First-principles data

According to HSE06@PBE, ordered Sn0.5Ge0.5O2 in #31 has a computed largest gap near EF of 2.788 eV and a computed electronic gap between occupied and empty levels of 2.788 eV.
According to PBE, a substitutional Ge impurity at the Sn site in Cu2ZnSnS4 in #82 (substituted fraction x = 1/4) has a computed largest gap near EF of 0.412 eV and a computed electronic gap between occupied and empty levels of 0.179 eV.
According to PBE, a substitutional Te impurity at the I site in gamma-CuI (substituted fraction x = 1/16) has a computed largest gap near EF of 1.079 eV and a computed electronic gap between occupied and empty levels of 0.000 eV. When undoped CuI (sphalerite, F-43m) is measured, the band gap is 2.95 eV (298 K, direct).
At the PBE+D3(BJ) level, a neutral Te vacancy (site 1 of 2) in Cd4SSeTe2 in P3m1 (32-atom cell) shows a computed largest gap near EF of 0.488 eV and a computed electronic gap between occupied and empty levels of 0.488 eV.
At the B3LYP level, a substitutional Bi impurity at the vanadium site in HfVO4 in #31 (substituted fraction x = 1/4) shows a computed largest gap near EF of 2.236 eV, a computed electronic gap between occupied and empty levels of 2.236 eV, a total spin magnetic moment of the cell of 2 μB and a maximum local spin moment of 1.009 μB.
At the LDA level, the neutral Zr self-interstitial in ordered Hf0.5Zr0.5O2 in #115 (-0.75% biaxial strain in the (001) plane, 24-atom supercell) shows a computed largest gap near EF of 1.769 eV and a computed electronic gap between occupied and empty levels of 1.155 eV.
According to rSCAN, a substitutional Br impurity at the Se site in a sheet of WSSe (substituted fraction x = 1/12) has a computed largest gap near EF of 1.662 eV and a computed electronic gap between occupied and empty levels of 0.000 eV.
According to PBEsol, Cd4ZnS3Se2 in #8 has a computed largest gap near EF of 0.516 eV and a computed electronic gap between occupied and empty levels of 0.516 eV.